HSEsol+SOC gives La4FeCuCo2Ge8 (Cm) a calculated band-gap energy of 0.00 eV.